r2SCAN run on amorphous Co73B22Sc5 (remark: a learned potential made the glass) finished: density = 7.80 g/cm³